Simulation summary

HSE gives interstitial Co in alpha-GeTe in R3m (remark: this charge state isn't settled) a nearest-neighbour Co–Ge distance, charge state +1 of 2.62 angstrom.